Ti4Pd4Zn [I4/mmm], (001) surface, 5.7 Å film | PET-OMat-S (machine-learned potential) | surface energy: 1.67 J/m²
Ti$_3$Pt$_3$Ge$_2$Si [Imm2] | PBEsol | lowest optical phonon at the zone centre (negative if imaginary): 97.21 cm⁻¹
(11$\bar{2}$0) Ti$_3$NiS$_6$ surface [R$\bar{3}$], 5.8 Å thick film | PET-OMat-S (machine-learned potential) | surface energy: 0.53 J/m²
Ru$_5$NiAl$_6$ [P4/mmm] | r2SCAN | lattice constant a: 2.979 Å | lattice constant c: 17.63 Å
Sr$_2$ZnO$_3$ [Immm], neutral O monovacancy (VO) (next to 2 Zn), 30-atom simulation cell | evGW0@r2SCAN | calculated widest gap near the Fermi level: 0.939 eV
Be$_2$Nb$_3$ [P4/mbm] | HSE06 | density of states within about 0.4 eV of the Fermi level: 0.762 states/eV per atom
(1 0 0) Ti$_2$Ta$_5$ surface [I4/mmm], 4.9 Å thick film | HSE06 | calculated band gap: 0.00 eV
PdCu$_5$Zn$_6$ [Cmmm], neutral Zn monovacancy (VZn) (next to 6 Cu, 2 Pd and 4 Zn), 36-atom simulation cell | HSE06 | density of states within about 0.4 eV of the Fermi level: 0.239 states/eV per atom
(1 0 0) Rb$_2$TiCl$_4$Br$_2$ surface [I4/mmm], 10.7 Å thick film | HSE06 | surface energy: 0.08 J/m²
Ta$_4$Pt$_4$Al$_3$In [P$\bar{4}$3m] | PET-OMat-S (machine-learned potential) | energy of formation: -0.60 eV per atom
Mo$_2$N$_3$ [Cm], neutral C interstitial ($\mathrm{C_{i}}$), 30-atom simulation cell | HSE06 (remark: doubtful) | net spin moment of the cell: 0.250 μB | largest spin moment on one atom: 0.224 μB
Cu$_8$Sb [I4/mmm], neutral H interstitial ($\mathrm{H_{i}}$), Cu-rich limit, 27-atom supercell | MACE-MPA-0 (machine-learned potential) | defect formation energy: 0.22 eV
In3GaN2As2 [Amm2], neutral As vacancy, 32-atom cell | PBEsol | density of states within about 0.4 eV of the Fermi level: 0.164 states/eV per atom
A15 Cr$_3$Ir, Co dopant on an Ir site (CoIr), x_Co = 25% | LDA | density of states within about 0.4 eV of the Fermi level: 1.277 states/eV per atom
(0 0 1) MgZnO$_2$ surface [I4$_1$/amd], 8.5 Å thick film | r2SCAN | electron affinity: 2.67 eV
Ba3Pt7Sn2 [C2/m], neutral Sn vacancy, 36-atom cell | r2SCAN | mean outward shift of the defect site's first shell of neighbours: -0.061 Å | largest shift of a host atom: 0.290 Å
Np2Se5 [P42/nmc], (001) surface, 5.2 Å film | r2SCAN (remark: doubtful: it includes the strain energy of another functional's geometry) | surface energy: 0.25 J/m²
(1 1 0) Zr$_2$O surface [Pnnm], 11.4 Å thick film | r2SCAN+D3(BJ)-ATM | surface energy: 2.30 J/m²
(1 1 1) Ti$_3$Sb surface [Pm$\bar{3}$m], 4.7 Å thick film | r2SCAN | work function: 4.14 eV
(11$\bar{2}$0) Ru$_2$CoNi surface [R$\bar{3}$m], 3.9 Å thick film | MACE-MPA-0 (machine-learned potential) | surface energy: 2.44 J/m²
Mg$_3$ZnV$_2$O$_8$ [R$\bar{3}$m] | PBEsol | energy of formation: -2.43 eV per atom
Mg2Al2S2Se3 [P-3m1] | HSE06+D3 | calculated band gap: 2.43 eV
KBaVF6 [P3m1], neutral F vacancy (site 2 of 2), 27-atom cell, from the pure elements | PBEsol | defect formation energy: 5.15 eV
SnPtS2Se2 [Cm] | optB86b-vdW | calculated smallest direct gap: 1.130 eV
Sr2AsBr [I41/amd] | SevenNet-0 (machine-learned potential) | shear modulus (Hill average): 15.63 GPa | Young's modulus (Hill average): 41.42 GPa | elastic constant C11: 76.89 GPa | elastic constant C12: 17.69 GPa | elastic constant C13: 23.34 GPa | elastic constant C33: 71.84 GPa
Ba$_2$MgF$_6$ [I4/mmm] | PBEsol | shear modulus (Hill average): 34.15 GPa | Young's modulus (Hill average): 87.18 GPa | elastic constant C11: 131.2 GPa | elastic constant C12: 33.29 GPa | elastic constant C13: 44.37 GPa
CaCoPdGe$_2$ [I$\bar{4}$m2] | PET-OMat-S (machine-learned potential) | bulk modulus: 83 GPa
SrBeAsH [P3m1], neutral H interstitial ($\mathrm{H_{i}}$), 36-atom simulation cell | HSE06 (remark: doubtful: the moment doesn't fit the electron count, so bands are partly filled on this k-mesh) | calculated widest gap near the Fermi level: 1.494 eV | calculated gap between filled and empty levels: 0.000 eV | net spin moment of the cell: 0.756 μB | largest spin moment on one atom: 0.103 μB
Y$_3$Rh$_3$In$_2$ [P6$_3$/mcm], Ag dopant on an In site (AgIn), 1 out of 8 | HSE06 | substitution energy: 0.94 eV
(0 1 0) YWN$_3$ surface [Ama2], 14.5 Å thick film | optPBE-vdW | ionization potential: 4.98 eV
Al$_2$AsSb [Pmc2$_1$] | PBEsol | bulk modulus: 62 GPa
tetrapotassium cadmium hexachloride (K$_4$CdCl$_6$) [R$\bar{3}$c], neutral Cd interstitial ($\mathrm{Cd_{i}}$), 44-atom supercell, elemental reference states | r2SCAN+rVV10 | defect formation energy: 2.28 eV